crystal, space group, system, method, result, measured
BaMgCdSb2, Pnma, "temperature: 600, bands: hse06, carriers: electrons, doping: 19", strained cells' stresses (r2SCAN), "longitudinal modulus, as AMSET was given it 64 GPa", -
TiGeO₄, Pmn2₁, -, r2SCAN, static dielectric constant 53.4, -
4H-aluminum nitride, -, -, r2SCAN+rVV10, lattice thermal conductivity along a at 300 K by the Boltzmann equation in r2SCAN 265.70 W/(m K); lattice thermal conductivity along b at 300 K by the Boltzmann equation in r2SCAN 265.70 W/(m K); lattice thermal conductivity along c at 300 K by the Boltzmann equation in r2SCAN 208.78 W/(m K); free path beyond which half of the heat is carried at 300 K by the Boltzmann equation in r2SCAN 186.8 nm; mean lattice thermal conductivity with one isotope of each element at 300 K by the Boltzmann equation in r2SCAN 247.04 W/(m K); share of the heat-carrying phonons' scattering that is by four-phonon collisions at 300 K by the Boltzmann equation in r2SCAN 1.8 %, "AlN (wurtzite, P63mc): thermal conductivity 180 W/(m K) (ceramic), thermal conductivity 260 W/(m K)"
FeCrO₂(OH)₂, R3m, -, r2SCAN+rVV10, magnetic moment 0.00 μB per atom, -
Ac₂Ti₂O₇, Imma, -, r2SCAN, formation energy -3.49 eV per atom, -
HfTaCP, R3m, -, r2SCAN, density 11.82 g/cm³; cohesive energy 7.42 eV/atom; states at Fermi level 0.047 per eV per atom, -
ordered Zr₀.₇₅Ti₀.₂₅Ta₄N₆(101̄4) surface, P312, -, r2SCAN, surface energy 2.26 J/m², -
CsInSi₇Te₁₂, P1, -, HSE06, theoretical least direct gap 2.55 eV; theoretical band gap with spin-orbit coupling 2.37 eV; density 3.28 g/cm³; energy above competing phases 33 meV/atom, -
SnGeBr8, F-43m, -, HSE06, theoretical least direct gap 3.14 eV; theoretical band gap with spin-orbit coupling 2.97 eV, -
Zn(IO3)2, P21/c, -, r2SCAN+rVV10, magnetic moment 0.00 μB per atom, -
α-niobium dioxide(100) surface, I4₁/a, -, r2SCAN, surface energy 1.03 J/m², -
Tl₂Pb₂ZrTe₅, P4₁, -, HSE06, theoretical least direct gap 1.31 eV; theoretical band gap with spin-orbit coupling 0.75 eV, -